{"formula": "eighth transition state in the aqueous cleavage of the Si-N bond of SiF2-NH in the ring SiF2NH(SiH2NH)3 (a cluster model of silicon nitride) by water (helped by H3PO4)", "case": "3 further explicit waters, etchant at 1 mol/L, associative path; at this point: H transfer", "xc": "ωB97M-V/SMD//B3LYP-D4", "Si-N Wiberg bond order (bond to the leaving group)": 0.56, "intrinsic atomic orbital charge on the central Si [e]": 1.91, "intrinsic atomic orbital charge on the leaving N [e]": -0.97}
{"formula": "the fifth transition state in the aqueous cleavage of the Si-N bond of SiF3-NHSiH3 (a cluster model of silicon nitride) by H3PO4", "case": "6 further explicit waters, etchant at 1 mol/L, associative path; at this point: Si-N breaks", "xc": "ωB97M-V/SMD//B3LYP-D4", "Si-N Wiberg bond order (bond to the leaving group)": 0.05, "intrinsic atomic orbital charge on the central Si [e]": 1.99, "intrinsic atomic orbital charge on the leaving N [e]": -1.02}